formula  case  functional  remark  mean ICOHP for S-Mo pairs where the added S binds to 4 Mo [eV]  average covalent bond order ICOBI between S and Mo for newly added S bonded to 4 Mo
S adsorbed on clean Mo(211), coverage 1.0 nm⁻²  0.97 nm² cell  r2SCAN+rVV10  from a provisional projection; r2SCAN+rVV10's magnetism here may be an artefact  -2.41  0.38